| formula | space group | theory | remark | result |
|---|---|---|---|---|
| tetragonal NdNi2Ge2 | I4/mmm | r²SCAN | - | maximum phonon frequency 250 1/cm; average phonon frequency 157 1/cm; Debye characteristic temperature from the first moment of the phonon spectrum 301 K; maximum phonon gap 0 1/cm; vibrational zero-point energy 29.2 meV per atom; isochoric specific heat capacity (298 K) 0.290 kJ/(kg K) |
| tetragonal Th2Pd2In | P4/mbm | r²SCAN | - | maximum phonon frequency 157 1/cm; average phonon frequency 91 1/cm; Debye characteristic temperature from the first moment of the phonon spectrum 175 K; maximum phonon gap 14 1/cm; vibrational zero-point energy 17.0 meV per atom; isochoric specific heat capacity (298 K) 0.155 kJ/(kg K) |
| Ca4TaN4 | P-1 | r²SCAN | may be too low, without LO-TO splitting | maximum phonon frequency 796 1/cm |
| monoclinic Fe2Se3S | Pm | r²SCAN | - | maximum phonon frequency 395 1/cm; highest zone-center longitudinal optical phonon frequency 395 1/cm; average phonon frequency 242 1/cm; Debye characteristic temperature from the first moment of the phonon spectrum 464 K; maximum phonon gap 0 1/cm; vibrational zero-point energy 45.0 meV per atom |
| monoclinic La5Sn2O12 | C2/m | r²SCAN | may be too low, without LO-TO splitting | maximum phonon frequency 610 1/cm |
| tetragonal RbReO4 | I4_1/a | r²SCAN | - | maximum phonon frequency 1001 1/cm; average phonon frequency 347 1/cm; Debye characteristic temperature from the first moment of the phonon spectrum 665 K; maximum phonon gap 548 1/cm; vibrational zero-point energy 64.5 meV per atom; isochoric specific heat capacity (298 K) 0.341 kJ/(kg K) |
| cubic ZrPtGe | F-43m | r²SCAN | - | maximum phonon frequency 248 1/cm; highest zone-center longitudinal optical phonon frequency 225 1/cm; average phonon frequency 164 1/cm; Debye characteristic temperature from the first moment of the phonon spectrum 314 K; maximum phonon gap 20 1/cm; vibrational zero-point energy 30.4 meV per atom |
| Cs2Mn(SO4)2·6H2O | P21/c | r²SCAN+U | - | maximum phonon frequency 3517 1/cm; highest zone-center longitudinal optical phonon frequency 3517 1/cm; average phonon frequency 910 1/cm; Debye characteristic temperature from the first moment of the phonon spectrum 1746 K; maximum phonon gap 1655 1/cm; vibrational zero-point energy 169.2 meV per atom |